Simulation summary

We ran r2SCAN on C2 S1 Si1 Zr4 (P$\bar{6}$m2) and found that its V$_{zz}$ at the Si nucleus is -8.64 ×10²¹ V/m², its EFG asymmetry parameter η at the Si site is 0.00, its V$_{zz}$ at the C nucleus is 0.29 ×10²¹ V/m², its EFG asymmetry parameter η at the C site is 0.00, its V$_{zz}$ at the S nucleus is 2.77 ×10²¹ V/m² and its EFG asymmetry parameter η at the S site is 0.00. When Nb2 Ta4 Ti5 (P$\bar{1}$) is calculated with r2SCAN, the V$_{zz}$ at the Nb nucleus is 1.89 ×10²¹ V/m², the EFG asymmetry parameter η at the Nb site is 0.99, the absolute value of eQV_zz/h at the niobium nucleus is 14.6 MHz and the highest NQR transition frequency for Nb is 2.23 MHz. When Er1 Ga3 (Pm$\bar{3}$m) is calculated with r2SCAN, the V$_{zz}$ at the Er nucleus is 0.00 ×10²¹ V/m², the V$_{zz}$ at the Ga nucleus is 7.42 ×10²¹ V/m², the EFG asymmetry parameter η at the Ga site is 0.00, the absolute value of eQV_zz/h at the gallium nucleus is 30.7 MHz and the highest NQR transition frequency for Ga is 15.3 MHz. We ran r2SCAN on Ca1 Rh6 Sn6 (Immm) and found that its V$_{zz}$ at the Ca nucleus is -1.93 ×10²¹ V/m², its EFG asymmetry parameter η at the Ca site is 0.02, its absolute value of eQV_zz/h at the calcium nucleus is 1.91 MHz and its highest NQR transition frequency for Ca is 0.409 MHz. We ran r2SCAN on Co2FeGe (P4/mmm) and found that its V$_{zz}$ at the Co nucleus is 2.99 ×10²¹ V/m², its EFG asymmetry parameter η at the Co site is 0.55, its absolute value of eQV_zz/h at the cobalt nucleus is 30.3 MHz, its highest NQR transition frequency for Co is 6.29 MHz, its V$_{zz}$ at the Fe nucleus is -3.59 ×10²¹ V/m² and its EFG asymmetry parameter η at the Fe site is 0.00. When Se3 Ta1 Te1 W1 (Pm) is calculated with r2SCAN+rVV10, the V$_{zz}$ at the Ta nucleus is -16.7 ×10²¹ V/m², the EFG asymmetry parameter η at the Ta site is 0.16, the absolute value of eQV_zz/h at the tantalum nucleus is 1282 MHz, the highest NQR transition frequency for Ta is 274 MHz, the V$_{zz}$ at the W nucleus is -15.4 ×10²¹ V/m² and the EFG asymmetry parameter η at the W site is 0.23. We ran r2SCAN on Ag1 F6 Li1 Pt1 (P$\bar{3}$1c) and found that its V$_{zz}$ at the Li nucleus is -0.013 ×10²¹ V/m², its EFG asymmetry parameter η at the Li site is 0.00, its absolute value of eQV_zz/h at the lithium nucleus is 0.013 MHz, its highest NQR transition frequency for Li is 0.006 MHz, its V$_{zz}$ at the Ag nucleus is -3.25 ×10²¹ V/m² and its EFG asymmetry parameter η at the Ag site is 0.00. When Al1 Au4 La2 Si3 (P$\bar{4}$m2) is calculated with r2SCAN, the V$_{zz}$ at the La nucleus is 5.27 ×10²¹ V/m², the EFG asymmetry parameter η at the La site is 0.77, the absolute value of eQV_zz/h at the lanthanum nucleus is 26.3 MHz, the highest NQR transition frequency for La is 5.27 MHz, the V$_{zz}$ at the Al nucleus is -2.46 ×10²¹ V/m² and the EFG asymmetry parameter η at the Al site is 0.00.